First-principles data

## TiCu4ZnAl2 (space group P4/mmm)
r²SCAN+SOC results
average DOS within approximately ±0.4 eV of the Fermi level: 0.378 states/eV per atom

## TiPd2Zn3 (space group P4mm)
LDA results
average DOS within approximately ±0.4 eV of the Fermi level: 0.578 states/eV per atom
spin polarization P close to the Fermi level: 1.55 %
maximum site-projected spin moment: 0.350 μB

## MnNi2, (001) film, about 11 Å thick ({100} on the underlying cubic axes), with Co for the outermost Mn
GGA-PBEsol results
⟨dNN⟩: 2.428 Å
geometric thickness (center to center of the outermost atoms): 8.815 Å
substituent–host NN distance in the slab: 2.413 Å

## Y2Pt4Al3Ge (space group P-4m2), neutral missing Y atom (VY), relative to the pure elements, supercell of 30 atoms
r²SCAN+SOC results
remark: doubtful: it includes the strain energy of another functional's geometry
energy of formation: 4.2 eV

## Sc9ZrIn2 (space group P4/mmm), Hf substituting for Sc (site 2 of 4), 5.56% Hf
AM05 results
average DOS within approximately ±0.4 eV of the Fermi level: 1.354 states/eV per atom

## In2B25P27 (space group I-4m2), dopant pair: middle
vdW-DF3-opt2 results
remark: doubtful: it includes the strain energy of another functional's geometry
pair interaction energy (negative = attractive): -0.773 eV

## (11-20) Pt2Ga2Al surface (space group P-3m1), 12.7 Å thick film
GGA-PBEsol results
average DOS within approximately ±0.2 eV of the Fermi level: 0.304 states/eV per atom

## La3Au4Sn2 (space group C2/m)
r²SCAN+SOC results
average DOS within approximately ±0.2 eV of the Fermi level: 0.311 states/eV per atom

## WRuIr2O8 (space group Cmm2)
r²SCAN results
a: 6.450 Å
b-axis length: 6.557 Å
c: 6.206 Å

## Rh2O3(II), (100) slab, 3.6 Å thick film
HSE results
surface formation energy: 1.3 J/m²

## Ba3Ti2SnO9 (space group P-3m1), neutral missing Ti atom (VTi), relative to the pure elements, supercell of 30 atoms
GGA-PBEsol results
remark: doubtful: the cell isn't fully relaxed
energy of formation: 15.1 eV

## Mg7Sn (space group I4/mmm)
HSE results
average DOS within approximately ±0.2 eV of the Fermi level: 0.316 states/eV per atom

## (100) GaAl4P4As surface (space group Imm2), 3.9 Å thick film
r²SCAN+D3(BJ) results
remark: doubtful: it includes the strain energy of another functional's geometry
surface formation energy: 0.9 J/m²

## (110) WRhPt surface (space group I4mm), 7.8 Å thick film
GGA-PBEsol results
average DOS within approximately ±0.2 eV of the Fermi level: 0.963 states/eV per atom

## (010) TaNb2 surface (space group Cmmm), 6.9 Å thick film
SCAN+rVV10 results
WF: 4.8 eV

## TaIr (space group Pmma), substitutional Ge on the Ir site (GeIr) (site 1 of 2), substituted fraction x = 1/12
HSE results
average DOS within approximately ±0.4 eV of the Fermi level: 0.584 states/eV per atom

## Sc4CuTe (space group P2_1/m), substitutional I on the Te site (ITe), substituted fraction x = 1/4
HSE12s results
average DOS within approximately ±0.4 eV of the Fermi level: 0.697 states/eV per atom

## (10-11) Ti2Pd2Sn surface (space group R-3m), 3.7 Å thick film
r²SCAN results
calculated electronic band gap: 0.0 eV

## Ag3Au (space group Pmmn)
GGA-PBEsol results
average DOS within approximately ±0.4 eV of the Fermi level: 0.276 states/eV per atom

## CaV2O6 (space group C2/m), substitutional Ta on the Ca site (Ta_Ca), 25% Ta-doped
GGA-PBEsol results
remark: doubtful: the cells may differ in a second way, such as a distortion that only some of them made, so their differences needn't come from the stated change
calculated largest energy gap near the Fermi level: 2.311 eV
calculated energy of the lowest unoccupied state relative to the highest occupied state: 0.000 eV

## Ca2Pt3AlGe4 (space group P-4m2), neutral Pt vacancy (4-fold site), 30-atom cell, from the pure elements
r²SCAN+SOC results
remark: doubtful: it includes the strain energy of another functional's geometry
energy of formation: 1.9 eV

## TiMo2NbTe4Se4 (space group Pm)
LDA results
calculated electronic band gap: 0.0 eV

## SbP (space group R3m), atomically thin sheet, 5 layers thick
HSE06+D3(BJ) results
remark: doubtful
WF: 3.9 eV

## (0001) Ba4Zn2In surface (space group R-3m), 9.3 Å thick film
HSE results
remark: doubtful: it includes the strain energy of another functional's geometry
surface formation energy: 0.2 J/m²